Simulation summary

HSE06 on r2SCAN geometries predicts that an O atom (bonded to 3 Ga; 3.47 Å from the defect) at interstitial H (charge -1; as a hydroxyl; nearest metals Ga at 2.3 Å, Ga at 2.5 Å, Ga at 2.6 Å, Zn at 2.7 Å and Ga at 2.9 Å) in amorphous oxide of Ga and Zn in the atomic ratio 5:1 (remark: such values missed their lab check; a learned potential made the glass; metals trap two of the electrons) has a ¹⁷O QCC (C_Q) of 5.37 MHz.